Relaxed structures from a DFT study of the reaction O-Mn(iPr-amd)* + H2O → O-Mn(OH)* + HiPr-amd (co-reactant's ligand exchange; following O-H* + Mn(iPr-amd)2 → O-Mn(iPr-amd)* + HiPr-amd; the grafted Mn is bonded to one O and one OH of the surface; iPr-amd = N,N'-diisopropylacetamidinato) on α-cristobalite SiO2(101) with 4.9 single silanols per nm²

They can include metastable forms and reference structures, such as a clean host or a free molecule. Learned potentials proposed many of the starting structures, and made any amorphous part.

A slab (C8H34MnN2O65Si32, net moment 5 μB), relaxed in r2SCAN+rVV10 with the first 40 atoms held:
142
Lattice="12.8567 0 0 -2.0524 12.6918 0 0 0 25" pbc="T T F"
H 7.08 2.814 6
H 3.353 5.987 6
H -0.375 9.16 6
H 8.755 12.333 6
H 1.73 0.184 6.474
H 10.859 3.357 6.474
H 7.132 6.53 6.474
H 3.405 9.703 6.474
O 5.86 1.102 7.332
O 2.133 4.275 7.332
O 11.262 7.448 7.332
O 7.535 10.621 7.332
Si 6.589 2.542 7.355
Si 2.862 5.715 7.355
Si -0.866 8.888 7.355
Si 8.264 12.061 7.355
Si 2.254 0.294 7.843
O 9.266 0.518 7.774
Si 11.383 3.467 7.843
O 5.539 3.691 7.774
Si 7.656 6.64 7.843
O 1.812 6.864 7.774
Si 3.929 9.813 7.843
O 10.942 10.037 7.774
O 0 2.816 7.898
O 9.129 5.989 7.898
O 5.402 9.162 7.898
O 1.675 12.335 7.898
Si 5.232 0.017 8.345
O 2.383 1.84 8.29
Si 1.505 3.19 8.345
O 11.512 5.013 8.29
Si 10.634 6.363 8.345
O 7.785 8.186 8.29
Si 6.907 9.536 8.345
O 4.058 11.358 8.29
O 7.806 2.577 8.414
O 4.078 5.75 8.414
O 0.351 8.923 8.414
O 9.48 12.096 8.414
Si 5.381 4.899 8.847
Si 9.098 1.718 8.856
O 10.41 2.666 8.866
O 6.684 5.849 8.862
Si 1.649 8.066 8.855
O 2.953 9.018 8.864
Si 10.776 11.237 8.851
O -0.775 12.191 8.867
O 5.237 0.635 9.841
O 10.668 6.995 9.826
O 6.994 10.171 9.813
O 1.555 3.776 9.853
O 10.556 10.659 10.344
O 8.835 1.177 10.353
O 5.19 4.371 10.357
O 1.442 7.507 10.358
O 5.475 8.524 11.194
Si 6.288 9.927 11.233
Si 4.623 0.385 11.311
O 0.064 2.146 11.288
Si 0.906 3.533 11.308
O 9.27 5.286 11.255
Si 10.027 6.72 11.273
O 1.749 11.674 11.291
O 5.291 11.155 11.496
O -0.085 4.767 11.628
O 8.984 7.901 11.621
O 3.638 1.602 11.707
Si 9.344 1.303 11.885
Si 5.688 4.591 11.88
Si 1.951 7.685 11.886
Si 11.036 10.825 11.878
O 10.824 0.667 11.971
O 7.15 3.945 12.09
O 3.432 7.077 12.063
O -0.339 10.22 12.07
Si 12.335 1.069 12.344
O 9.481 2.853 12.349
O 5.818 6.145 12.317
O 2.052 9.246 12.306
O -1.73 12.383 12.311
O 5.787 0.35 12.428
Si 8.703 4.265 12.386
O 11.2 6.743 12.384
Si 4.959 7.516 12.359
O 7.43 9.898 12.378
Si 1.194 10.61 12.378
O 2.028 3.48 12.473
Si 3.428 2.749 12.837
O 4.624 3.829 12.818
Si -0.336 5.889 12.77
Si 8.739 9.031 12.758
O 10.025 10.009 12.841
Si 5.054 12.132 12.777
O 8.355 0.487 12.863
O 0.937 6.88 12.857
O 5.2 8.215 13.809
O 12.481 1.619 13.87
O 8.999 4.913 13.858
H 5.002 9.164 13.913
O 1.375 11.24 13.877
H 8.706 5.82 14.017
H 12.441 2.563 14.057
O 4.774 11.265 14.08
O -0.593 5.143 14.195
O 8.48 8.281 14.181
O 3.29 2.127 14.329
H 6.629 2.283 14.323
H 0.6 11.768 14.302
H 11.335 5.119 14.458
H 7.56 8.314 14.47
H 0.842 0.184 14.729
H 2.187 0.888 14.856
H 4.048 1.809 14.888
O 1.742 0.034 15.046
H 5.596 3.498 15.088
Mn 3.15 11.733 15.063
C 6.459 2.851 15.242
H 7.332 3.484 15.408
H 7.876 0.597 15.865
N 5.175 0.949 16.112
C 6.248 1.912 16.414
H 1.46 9.232 16.422
C 7.543 1.166 16.738
H -0.39 10.9 16.909
N 2.23 11.737 16.904
H 8.338 1.863 17.014
C 4.637 0.287 17.167
H 5.968 2.518 17.285
H 2.925 9.226 17.417
C 1.851 9.417 17.426
H 7.404 0.462 17.563
C 1.555 10.851 17.844
C 0.05 11.104 17.885
H 1.38 8.708 18.109
H -0.175 12.142 18.132
H 4.183 1.957 18.426
C 4.503 0.92 18.524
H -0.423 10.457 18.627
H 1.969 11.002 18.85
H 5.465 0.922 19.042
H 3.788 0.387 19.144

A slab (C8H34MnN2O65Si32, net moment 5 μB), relaxed in r2SCAN+rVV10 with the first 40 atoms held:
142
Lattice="12.8567 0 0 -2.0524 12.6918 0 0 0 25" pbc="T T F"
H 7.08 2.814 6
H 3.353 5.987 6
H -0.375 9.16 6
H 8.755 12.333 6
H 1.73 0.184 6.474
H 10.859 3.357 6.474
H 7.132 6.53 6.474
H 3.405 9.703 6.474
O 5.86 1.102 7.332
O 2.133 4.275 7.332
O 11.262 7.448 7.332
O 7.535 10.621 7.332
Si 6.589 2.542 7.355
Si 2.862 5.715 7.355
Si -0.866 8.888 7.355
Si 8.264 12.061 7.355
Si 2.254 0.294 7.843
O 9.266 0.518 7.774
Si 11.383 3.467 7.843
O 5.539 3.691 7.774
Si 7.656 6.64 7.843
O 1.812 6.864 7.774
Si 3.929 9.813 7.843
O 10.942 10.037 7.774
O 0 2.816 7.898
O 9.129 5.989 7.898
O 5.402 9.162 7.898
O 1.675 12.335 7.898
Si 5.232 0.017 8.345
O 2.383 1.84 8.29
Si 1.505 3.19 8.345
O 11.512 5.013 8.29
Si 10.634 6.363 8.345
O 7.785 8.186 8.29
Si 6.907 9.536 8.345
O 4.058 11.358 8.29
O 7.806 2.577 8.414
O 4.078 5.75 8.414
O 0.351 8.923 8.414
O 9.48 12.096 8.414
Si 5.381 4.899 8.847
Si 9.098 1.718 8.856
O 10.41 2.666 8.866
O 6.684 5.849 8.862
Si 1.649 8.066 8.855
O 2.953 9.018 8.864
Si 10.776 11.237 8.851
O -0.775 12.19 8.867
O 5.236 0.635 9.841
O 10.668 6.994 9.826
O 6.995 10.171 9.813
O 1.554 3.777 9.852
O 10.555 10.659 10.345
O 8.836 1.177 10.354
O 5.191 4.371 10.358
O 1.442 7.506 10.358
O 5.476 8.525 11.193
Si 6.289 9.927 11.232
Si 4.623 0.385 11.312
O 0.065 2.147 11.288
Si 0.905 3.535 11.307
O 9.269 5.287 11.258
Si 10.027 6.721 11.274
O 1.747 11.676 11.291
O 5.291 11.155 11.494
O -0.087 4.768 11.626
O 8.985 7.903 11.62
O 3.64 1.604 11.709
Si 9.344 1.303 11.885
Si 5.688 4.591 11.881
Si 1.952 7.685 11.886
Si 11.036 10.826 11.878
O 10.825 0.668 11.971
O 7.15 3.944 12.091
O 3.433 7.078 12.063
O -0.339 10.22 12.07
Si 12.336 1.07 12.345
O 9.481 2.854 12.35
O 5.819 6.146 12.316
O 2.052 9.247 12.305
O -1.729 12.384 12.311
O 5.787 0.347 12.429
Si 8.702 4.265 12.389
O 11.2 6.744 12.385
Si 4.96 7.517 12.358
O 7.431 9.899 12.377
Si 1.193 10.61 12.377
O 2.028 3.485 12.47
Si 3.426 2.751 12.837
O 4.624 3.831 12.819
Si -0.336 5.889 12.77
Si 8.74 9.032 12.758
O 10.025 10.011 12.842
Si 5.055 12.13 12.776
O 8.356 0.486 12.862
O 0.938 6.88 12.857
O 5.201 8.217 13.808
O 12.481 1.621 13.87
O 8.996 4.911 13.861
H 5.008 9.167 13.91
O 1.376 11.237 13.877
H 8.703 5.817 14.022
H -0.416 2.566 14.056
O 4.78 11.26 14.078
O -0.592 5.143 14.194
O 8.48 8.281 14.181
O 3.282 2.134 14.329
H 6.649 2.234 14.339
H 0.606 11.773 14.303
H 11.337 5.12 14.459
H 7.559 8.313 14.469
H 0.845 0.176 14.736
H 2.184 0.899 14.837
H 4.033 1.792 14.889
O 1.752 0.041 15.043
H 5.607 3.469 15.059
Mn 3.155 11.702 15.067
C 6.456 2.812 15.247
H 7.331 3.436 15.437
H 7.83 0.551 15.945
N 5.127 0.926 16.091
C 6.196 1.886 16.42
H 1.72 9.116 16.52
H -0.309 10.63 16.714
C 7.472 1.133 16.799
N 2.213 11.704 16.898
C 4.561 0.272 17.141
H 8.262 1.826 17.095
H 5.891 2.503 17.276
C 1.988 9.394 17.543
H 7.296 0.441 17.627
H 3.07 9.302 17.652
C 0.012 10.932 17.712
C 1.529 10.818 17.831
H -0.326 11.958 17.865
H 1.51 8.687 18.222
H 4.1 1.992 18.33
H -0.474 10.287 18.446
C 4.33 0.937 18.469
H 1.824 11.069 18.858
H 3.511 0.465 19.006
H 5.224 0.87 19.094

A slab (C8H34MnN2O65Si32, net moment 5 μB), relaxed in r2SCAN+rVV10 with the first 40 atoms held:
142
Lattice="12.8567 0 0 -2.0524 12.6918 0 0 0 25" pbc="T T F"
H 7.08 2.814 6
H 3.353 5.987 6
H -0.375 9.16 6
H 8.755 12.333 6
H 1.73 0.184 6.474
H 10.859 3.357 6.474
H 7.132 6.53 6.474
H 3.405 9.703 6.474
O 5.86 1.102 7.332
O 2.133 4.275 7.332
O 11.262 7.448 7.332
O 7.535 10.621 7.332
Si 6.589 2.542 7.355
Si 2.862 5.715 7.355
Si -0.866 8.888 7.355
Si 8.264 12.061 7.355
Si 2.254 0.294 7.843
O 9.266 0.518 7.774
Si 11.383 3.467 7.843
O 5.539 3.691 7.774
Si 7.656 6.64 7.843
O 1.812 6.864 7.774
Si 3.929 9.813 7.843
O 10.942 10.037 7.774
O 0 2.816 7.898
O 9.129 5.989 7.898
O 5.402 9.162 7.898
O 1.675 12.335 7.898
Si 5.232 0.017 8.345
O 2.383 1.84 8.29
Si 1.505 3.19 8.345
O 11.512 5.013 8.29
Si 10.634 6.363 8.345
O 7.785 8.186 8.29
Si 6.907 9.536 8.345
O 4.058 11.358 8.29
O 7.806 2.577 8.414
O 4.078 5.75 8.414
O 0.351 8.923 8.414
O 9.48 12.096 8.414
Si 1.65 8.067 8.849
Si 10.774 11.235 8.834
Si 9.105 1.714 8.863
O 10.407 2.674 8.862
Si 5.38 4.897 8.853
O 6.683 5.849 8.862
O 2.953 9.02 8.864
O -0.778 12.189 8.867
O 5.244 0.667 9.825
O 1.534 3.804 9.842
O 10.63 6.996 9.832
O 6.975 10.182 9.813
O 10.542 10.578 10.289
O 8.946 1.128 10.362
O 5.192 4.367 10.364
O 1.439 7.514 10.352
O 5.49 8.564 11.24
Si 4.619 0.444 11.292
O -0.004 2.244 11.302
Si 0.864 3.61 11.293
O 9.222 5.363 11.328
Si 9.995 6.784 11.3
Si 6.295 9.972 11.253
O 1.761 11.725 11.272
O 5.291 11.197 11.526
O -0.087 4.87 11.616
O 3.613 1.653 11.662
O 8.999 8.005 11.657
Si 11.078 10.852 11.779
Si 9.386 1.33 11.914
Si 5.667 4.596 11.897
Si 1.968 7.729 11.866
O 3.433 7.097 12.049
O -0.315 10.208 11.993
O -1.637 12.437 12.022
O 7.122 3.946 12.135
O 10.866 0.725 12.195
Si 12.424 1.083 12.341
O 9.489 2.904 12.258
O 5.799 6.154 12.31
O 2.098 9.299 12.251
Si 1.204 10.636 12.32
O 5.78 0.427 12.409
Si 8.672 4.288 12.419
O 11.188 6.822 12.392
Si 4.958 7.531 12.373
O 7.451 9.977 12.385
O 1.986 3.537 12.455
Si 3.375 2.774 12.813
O 4.58 3.845 12.826
Si -0.341 5.989 12.76
Si 8.782 9.152 12.786
O 10.063 10.16 12.835
Si 5.038 12.199 12.786
O 8.349 0.545 12.867
O 0.933 6.981 12.86
O 5.165 8.192 13.842
O 1.306 11.277 13.831
O -0.075 1.503 13.887
O 8.835 4.889 13.916
H 0.819 1.842 14.039
H 5.006 9.143 13.958
O 4.708 11.372 14.103
H 9.729 5.076 14.227
O -0.687 5.305 14.195
O 3.088 2.116 14.263
O 8.666 8.555 14.282
H 0.428 11.41 14.293
H 6.381 2.438 14.377
H 7.851 8.097 14.506
H -0.039 4.724 14.598
H -1.738 10.901 14.642
H -1.512 12.421 14.698
H 3.781 1.769 14.872
O -1.094 11.57 14.91
Mn 3.062 11.829 15.055
H 5.296 3.559 15.212
C 6.208 2.972 15.316
H 7.041 3.66 15.461
H 7.765 0.778 15.795
N 5.067 0.986 16.177
H 0.979 9.444 16.254
C 6.104 1.989 16.464
C 7.45 1.303 16.7
N 2.117 11.749 16.893
H 8.221 2.035 16.954
H 2.553 9.133 17.001
C 4.587 0.27 17.217
C 1.524 9.439 17.202
H -0.553 11.232 17.229
H 5.834 2.553 17.367
H 7.395 0.57 17.508
C 1.481 10.827 17.826
H 1.066 8.697 17.857
C 0.042 11.232 18.143
C 4.592 0.801 18.623
H -0.009 12.232 18.576
H 4.147 1.797 18.652
H 2.057 10.795 18.763
H -0.404 10.532 18.853
H 5.617 0.897 18.987
H 4.049 0.153 19.304

A slab (C8H34MnN2O65Si32, net moment 5 μB), relaxed in r2SCAN+rVV10 with the first 40 atoms held:
142
Lattice="12.8567 0 0 -2.0524 12.6918 0 0 0 25" pbc="T T F"
H 7.08 2.814 6
H 3.353 5.987 6
H -0.375 9.16 6
H 8.755 12.333 6
H 1.73 0.184 6.474
H 10.859 3.357 6.474
H 7.132 6.53 6.474
H 3.405 9.703 6.474
O 5.86 1.102 7.332
O 2.133 4.275 7.332
O 11.262 7.448 7.332
O 7.535 10.621 7.332
Si 6.589 2.542 7.355
Si 2.862 5.715 7.355
Si -0.866 8.888 7.355
Si 8.264 12.061 7.355
Si 2.254 0.294 7.843
O 9.266 0.518 7.774
Si 11.383 3.467 7.843
O 5.539 3.691 7.774
Si 7.656 6.64 7.843
O 1.812 6.864 7.774
Si 3.929 9.813 7.843
O 10.942 10.037 7.774
O 0 2.816 7.898
O 9.129 5.989 7.898
O 5.402 9.162 7.898
O 1.675 12.335 7.898
Si 5.232 0.017 8.345
O 2.383 1.84 8.29
Si 1.505 3.19 8.345
O 11.512 5.013 8.29
Si 10.634 6.363 8.345
O 7.785 8.186 8.29
Si 6.907 9.536 8.345
O 4.058 11.358 8.29
O 7.806 2.577 8.414
O 4.078 5.75 8.414
O 0.351 8.923 8.414
O 9.48 12.096 8.414
Si 5.382 4.898 8.848
Si 10.776 11.239 8.845
Si 9.1 1.715 8.855
O 10.407 2.668 8.864
O 6.683 5.851 8.863
Si 1.649 8.066 8.852
O 2.952 9.019 8.865
O -0.774 12.19 8.866
O 5.252 0.647 9.835
O 1.549 3.782 9.85
O 10.641 6.996 9.831
O 6.983 10.172 9.816
O 8.863 1.132 10.34
O 10.554 10.65 10.33
O 5.206 4.355 10.356
O 1.436 7.51 10.355
O 5.483 8.526 11.211
Si 6.301 9.926 11.248
Si 4.634 0.388 11.299
O 0.042 2.159 11.276
Si 0.889 3.536 11.3
O 9.288 5.298 11.299
Si 10.022 6.742 11.3
O 1.771 11.671 11.26
O 5.291 11.145 11.53
O -0.087 4.777 11.632
O 3.629 1.593 11.69
O 8.99 7.925 11.672
Si 11.06 10.845 11.849
Si 9.377 1.286 11.868
Si 5.708 4.58 11.879
Si 1.959 7.683 11.877
O 10.853 0.643 12
O 3.434 7.062 12.041
O -0.322 10.203 12.022
O 7.163 3.931 12.11
O -1.648 12.407 12.239
Si 12.369 1.063 12.348
O 9.514 2.846 12.267
O 5.817 6.134 12.304
O 2.077 9.249 12.296
Si 1.203 10.599 12.326
O 5.785 0.359 12.43
Si 8.719 4.247 12.4
O 11.22 6.777 12.387
Si 4.959 7.502 12.356
O 7.441 9.906 12.39
O 2.028 3.492 12.453
Si 3.424 2.756 12.798
O 4.636 3.812 12.812
Si -0.334 5.905 12.767
Si 8.774 9.081 12.798
O 10.045 10.081 12.835
Si 5.063 12.151 12.787
O 8.366 0.502 12.855
O 0.941 6.9 12.859
O 12.524 1.706 13.834
O 5.167 8.167 13.823
O 1.363 11.251 13.832
O 8.882 4.864 13.892
H 5.038 9.123 13.934
O 4.767 11.329 14.118
H 9.774 5.084 14.185
O -0.671 5.19 14.191
H 0.595 11.759 14.22
O 3.273 2.122 14.297
H -0.344 4.293 14.317
O 8.627 8.47 14.287
H 6.559 2.355 14.378
H 0.125 1.134 14.471
H 7.807 8.003 14.475
H 2.211 0.946 14.795
H 4.05 1.85 14.84
O 1.679 0.148 15.05
Mn 3.122 11.775 15.042
H 5.505 3.526 15.186
C 6.389 2.9 15.311
H 7.245 3.556 15.468
H 7.852 0.647 15.833
H -0.098 12.64 15.954
N 5.162 0.959 16.162
H 1.231 9.321 16.28
C 6.228 1.928 16.465
C 7.541 1.191 16.729
N 2.07 11.782 16.842
H 8.333 1.896 16.991
H -0.582 10.919 17
C 4.606 0.281 17.182
H 2.738 9.223 17.202
C 1.671 9.442 17.273
H 5.964 2.505 17.361
H 7.442 0.469 17.543
C 1.44 10.86 17.779
H 1.213 8.709 17.939
C -0.056 11.135 17.934
H -0.247 12.173 18.218
C 4.578 0.814 18.587
H 4.35 1.88 18.584
H -0.493 10.495 18.703
H 1.913 10.949 18.766
H 5.556 0.694 19.06
H 3.843 0.299 19.199

A slab (C8H32MnN2O64Si32, net moment 5 μB), relaxed in r2SCAN+rVV10 with the first 40 atoms held:
139
Lattice="12.8567 0 0 -2.0524 12.6918 0 0 0 25" pbc="T T F"
H 7.08 2.814 6
H 3.353 5.987 6
H -0.375 9.16 6
H 8.755 12.333 6
H 1.73 0.184 6.474
H 10.859 3.357 6.474
H 7.132 6.53 6.474
H 3.405 9.703 6.474
O 5.86 1.102 7.332
O 2.133 4.275 7.332
O 11.262 7.448 7.332
O 7.535 10.621 7.332
Si 6.589 2.542 7.355
Si 2.862 5.715 7.355
Si -0.866 8.888 7.355
Si 8.264 12.061 7.355
Si 2.254 0.294 7.843
O 9.266 0.518 7.774
Si 11.383 3.467 7.843
O 5.539 3.691 7.774
Si 7.656 6.64 7.843
O 1.812 6.864 7.774
Si 3.929 9.813 7.843
O 10.942 10.037 7.774
O 0 2.816 7.898
O 9.129 5.989 7.898
O 5.402 9.162 7.898
O 1.675 12.335 7.898
Si 5.232 0.017 8.345
O 2.383 1.84 8.29
Si 1.505 3.19 8.345
O 11.512 5.013 8.29
Si 10.634 6.363 8.345
O 7.785 8.186 8.29
Si 6.907 9.536 8.345
O 4.058 11.358 8.29
O 7.806 2.577 8.414
O 4.078 5.75 8.414
O 0.351 8.923 8.414
O 9.48 12.096 8.414
Si 1.652 8.069 8.846
Si 9.103 1.719 8.857
O 10.409 2.673 8.863
Si 5.376 4.891 8.856
O 6.681 5.844 8.865
O 2.954 9.021 8.866
Si 10.778 11.24 8.853
O -0.774 12.192 8.865
O 5.272 0.648 9.823
O 1.516 3.825 9.828
O 10.668 6.99 9.832
O 6.937 10.153 9.831
O 1.444 7.516 10.35
O 8.901 1.166 10.358
O 5.167 4.325 10.355
O 10.577 10.682 10.357
O 9.21 5.301 11.22
Si 4.632 0.419 11.279
O 0.08 2.142 11.259
Si 0.866 3.557 11.273
Si 9.99 6.72 11.266
O 5.485 8.525 11.299
Si 6.27 9.949 11.286
O 1.735 11.714 11.261
O 3.611 1.637 11.576
O -0.171 4.748 11.63
O 8.976 7.923 11.613
O 5.283 11.18 11.576
Si 9.374 1.334 11.899
Si 5.656 4.523 11.888
Si 1.944 7.708 11.874
Si 11.055 10.856 11.892
O 10.858 0.716 12.087
O 7.129 3.899 12.09
O 3.4 7.069 12.093
O -0.319 10.243 12.091
O 9.52 2.903 12.307
O 5.773 6.085 12.276
O 2.055 9.267 12.305
O -1.679 12.411 12.327
O 5.767 0.406 12.409
Si 12.393 1.098 12.381
O 2.032 3.582 12.39
Si 8.668 4.273 12.357
O 11.141 6.704 12.41
Si 4.938 7.465 12.396
O 7.448 9.927 12.398
Si 1.218 10.644 12.351
Si 3.363 2.728 12.745
Si -0.357 5.9 12.746
O 0.885 6.925 12.816
Si 8.754 9.051 12.761
O 10.032 10.044 12.838
Si 5.035 12.214 12.829
O 8.342 0.57 12.858
O 4.625 3.73 12.855
O 8.835 5.004 13.813
O -0.178 1.731 13.86
O 5.021 8.088 13.892
O 1.502 11.247 13.859
H 12.357 2.622 14.037
H 1.29 12.175 14.039
O 3.092 1.935 14.147
H 9.69 4.897 14.242
O -0.537 5.138 14.185
H 8.592 7.37 14.22
O 8.477 8.327 14.188
H 5.85 8.493 14.173
O 4.813 11.443 14.18
H 2.162 1.918 14.404
H -0.134 5.57 14.943
H 0.265 8.462 14.933
H 2.523 7.252 14.956
Mn 3.358 10.64 15.135
C 2.374 7.078 16.023
C 0.182 8.315 16.013
H 4.569 1.446 16.168
H 1.858 6.122 16.151
H -0.404 7.408 16.202
H 6.278 1.009 16.261
H -0.381 9.156 16.42
H 3.359 6.996 16.484
N 2.305 9.459 16.473
C 1.576 8.218 16.641
C 5.389 1.237 16.856
N 2.767 11.589 16.925
C 2.195 10.468 17.344
H 5.588 2.135 17.443
H 1.453 7.999 17.711
C 5.06 0.057 17.761
H 5.063 12.254 18.185
H 4.157 0.311 18.337
H 0.472 9.967 18.524
C 1.494 10.321 18.666
C 4.153 12.49 18.741
H 1.461 11.263 19.208
H 2.007 9.584 19.287
H 6.397 0.676 19.362
H 3.932 11.647 19.399

A slab (C8H32MnN2O64Si32, net moment 5 μB), relaxed in r2SCAN+rVV10 with the first 40 atoms held:
139
Lattice="12.8567 0 0 -2.0524 12.6918 0 0 0 25" pbc="T T F"
H 7.08 2.814 6
H 3.353 5.987 6
H -0.375 9.16 6
H 8.755 12.333 6
H 1.73 0.184 6.474
H 10.859 3.357 6.474
H 7.132 6.53 6.474
H 3.405 9.703 6.474
O 5.86 1.102 7.332
O 2.133 4.275 7.332
O 11.262 7.448 7.332
O 7.535 10.621 7.332
Si 6.589 2.542 7.355
Si 2.862 5.715 7.355
Si -0.866 8.888 7.355
Si 8.264 12.061 7.355
Si 2.254 0.294 7.843
O 9.266 0.518 7.774
Si 11.383 3.467 7.843
O 5.539 3.691 7.774
Si 7.656 6.64 7.843
O 1.812 6.864 7.774
Si 3.929 9.813 7.843
O 10.942 10.037 7.774
O 0 2.816 7.898
O 9.129 5.989 7.898
O 5.402 9.162 7.898
O 1.675 12.335 7.898
Si 5.232 0.017 8.345
O 2.383 1.84 8.29
Si 1.505 3.19 8.345
O 11.512 5.013 8.29
Si 10.634 6.363 8.345
O 7.785 8.186 8.29
Si 6.907 9.536 8.345
O 4.058 11.358 8.29
O 7.806 2.577 8.414
O 4.078 5.75 8.414
O 0.351 8.923 8.414
O 9.48 12.096 8.414
Si 9.102 1.717 8.861
O 10.408 2.671 8.864
Si 5.377 4.894 8.859
O 6.683 5.844 8.865
Si 1.651 8.069 8.854
O 2.955 9.02 8.864
Si 10.776 11.24 8.852
O -0.773 12.19 8.865
O 5.283 0.642 9.827
O 1.52 3.813 9.831
O 10.654 6.986 9.831
O 6.97 10.168 9.817
O 8.887 1.168 10.364
O 5.165 4.368 10.375
O 1.446 7.544 10.371
O 10.555 10.688 10.356
O 5.474 8.517 11.222
Si 6.262 9.94 11.239
O 1.716 11.701 11.227
Si 4.62 0.4 11.27
O 0.029 2.174 11.268
Si 0.846 3.575 11.272
O 9.199 5.329 11.28
Si 9.984 6.748 11.274
O 5.253 11.161 11.497
O 3.617 1.631 11.568
O -0.148 4.802 11.601
O 8.971 7.961 11.594
Si 9.335 1.32 11.915
Si 5.635 4.551 11.917
Si 1.923 7.723 11.908
Si 11.023 10.874 11.892
O 10.825 0.723 12.11
O 7.109 3.936 12.124
O 3.401 7.13 12.122
O -0.352 10.259 12.086
O 9.452 2.883 12.344
Si 1.179 10.666 12.345
O -1.71 12.432 12.318
O 5.738 0.352 12.425
Si 12.36 1.12 12.39
O 2.01 3.562 12.394
Si 8.658 4.284 12.405
O 5.738 6.107 12.36
O 11.148 6.768 12.398
Si 4.948 7.517 12.391
O 2.009 9.285 12.359
O 7.408 9.936 12.382
Si 3.347 2.717 12.736
Si -0.383 5.913 12.759
O 0.891 6.901 12.843
Si 8.724 9.074 12.75
O 10.004 10.061 12.845
Si 5.009 12.143 12.785
O 8.311 0.504 12.854
O 4.598 3.732 12.857
O 5.236 8.218 13.833
O 1.428 11.364 13.824
O -0.201 1.743 13.87
O 8.961 4.916 13.881
H 5.102 9.181 13.909
H 1.156 12.29 13.94
H 12.365 2.645 14.048
O 3.08 1.882 14.118
H 8.673 5.821 14.052
O 4.774 11.248 14.074
O -0.623 5.148 14.179
O 8.477 8.301 14.163
H 2.174 1.948 14.443
H 11.31 5.139 14.459
H 7.558 8.322 14.46
H 0.27 8.753 14.82
H 2.603 7.605 14.94
Mn 3.206 10.95 15.189
H 1.812 6.39 15.949
C 0.129 8.531 15.881
C 2.345 7.343 15.968
H -0.414 7.586 15.959
H 4.479 1.691 16.22
H -0.488 9.323 16.309
H 6.181 1.272 16.447
H 3.277 7.221 16.522
N 2.2 9.701 16.49
C 1.486 8.44 16.582
C 5.243 1.484 16.969
N 2.609 11.836 16.971
C 2.04 10.695 17.362
H 5.388 2.378 17.578
H 1.314 8.187 17.637
C 4.855 0.293 17.835
H 3.916 0.544 18.354
H 0.277 10.147 18.448
H 4.826 12.484 18.387
C 1.28 10.528 18.648
C 5.933 0.021 18.885
H 1.194 11.466 19.19
H 1.778 9.799 19.291
H 6.083 0.89 19.528
H 3.618 11.861 19.516

A slab (H16MnO65Si32, net moment 5 μB), relaxed in r2SCAN+rVV10 with the first 40 atoms held:
114
Lattice="12.8567 0 0 -2.0524 12.6918 0 0 0 25" pbc="T T F"
H 7.08 2.814 6
H 3.353 5.987 6
H -0.375 9.16 6
H 8.755 12.333 6
H 1.73 0.184 6.474
H 10.859 3.357 6.474
H 7.132 6.53 6.474
H 3.405 9.703 6.474
O 5.86 1.102 7.332
O 2.133 4.275 7.332
O 11.262 7.448 7.332
O 7.535 10.621 7.332
Si 6.589 2.542 7.355
Si 2.862 5.715 7.355
Si -0.866 8.888 7.355
Si 8.264 12.061 7.355
Si 2.254 0.294 7.843
O 9.266 0.518 7.774
Si 11.383 3.467 7.843
O 5.539 3.691 7.774
Si 7.656 6.64 7.843
O 1.812 6.864 7.774
Si 3.929 9.813 7.843
O 10.942 10.037 7.774
O 0 2.816 7.898
O 9.129 5.989 7.898
O 5.402 9.162 7.898
O 1.675 12.335 7.898
Si 5.232 0.017 8.345
O 2.383 1.84 8.29
Si 1.505 3.19 8.345
O 11.512 5.013 8.29
Si 10.634 6.363 8.345
O 7.785 8.186 8.29
Si 6.907 9.536 8.345
O 4.058 11.358 8.29
O 7.806 2.577 8.414
O 4.078 5.75 8.414
O 0.351 8.923 8.414
O 9.48 12.096 8.414
Si 1.648 8.064 8.849
Si 10.778 11.241 8.845
Si 9.108 1.719 8.854
O 10.408 2.677 8.863
Si 5.375 4.892 8.861
O 6.68 5.844 8.864
O 2.951 9.021 8.866
O -0.77 12.189 8.865
O 5.246 0.632 9.847
O 1.528 3.86 9.803
O 10.635 6.999 9.829
O 6.969 10.153 9.827
O 1.425 7.498 10.345
O 10.568 10.676 10.342
O 8.946 1.133 10.35
O 5.169 4.339 10.367
O 0.133 2.146 11.209
Si 0.874 3.587 11.244
O 5.48 8.502 11.246
Si 4.615 0.395 11.31
O 9.217 5.344 11.292
Si 9.994 6.764 11.292
Si 6.293 9.905 11.263
O 1.773 11.662 11.294
O 5.285 11.134 11.543
O -0.174 4.762 11.596
O 8.989 7.975 11.648
O 3.601 1.583 11.7
Si 9.429 1.344 11.885
Si 5.66 4.522 11.905
Si 1.938 7.647 11.871
Si 11.055 10.877 11.867
O 3.415 7.039 12.036
O 10.916 0.76 12.133
O 7.133 3.896 12.092
O -0.335 10.214 12.071
O 9.514 2.909 12.258
O 2.056 3.637 12.334
O 5.773 6.08 12.324
O 2.058 9.216 12.291
Si 1.203 10.57 12.331
O -1.617 12.432 12.269
Si 12.465 1.133 12.368
Si 8.669 4.28 12.393
O 11.184 6.78 12.388
Si 4.94 7.46 12.372
O 7.424 9.911 12.413
O 5.773 0.352 12.452
O 8.39 0.535 12.822
Si 3.331 2.759 12.802
Si -0.381 5.882 12.751
O 0.909 6.861 12.834
Si 8.773 9.1 12.803
O 10.022 10.129 12.842
Si 5.102 12.182 12.765
O 4.635 3.717 12.867
O -0.139 1.835 13.816
O 5.141 8.104 13.848
O 8.792 4.903 13.883
O 1.416 11.2 13.863
H 5.039 9.057 13.975
H 0.79 1.886 14.102
O 4.807 11.417 14.139
O 2.846 2.144 14.207
H 9.676 5.097 14.218
O -0.712 5.162 14.169
H -0.428 4.248 14.281
O 8.666 8.463 14.281
H 0.657 11.63 14.275
H 7.911 7.898 14.468
H 3.366 1.554 14.833
Mn 3.186 12.072 14.872
O 4.024 0.496 15.789
H 4.209 0.903 16.637
